With HSE06, we obtain for a Cl_Te center (3-fold site) in SnSb2Te4 [R-3m] (1 out of 16) (remark: doubtful: it includes the strain energy of another functional's geometry) a substitution energy E_sub of 0.2 eV. With r²SCAN+D3(BJ)-ATM, we obtain for N substituting for O (next to 1 Nb and 2 Ru) in RuNbO4 [P-421m] (1 in 16) a substitution energy E_sub of 2.5 eV. Calculations on a Ni_Pd center (10-fold site) in CaPd12 [P6/mmm] (1 out of 36) with HSE06 (remark: doubtful: it includes the strain energy of another functional's geometry) yield a substitution energy E_sub of -1.6 eV. Calculations on an As_Se center in Zn4S2SeTe [I-4] (1 out of 5) with PBEsol (remark: doubtful) yield a substitution energy E_sub of 2.0 eV.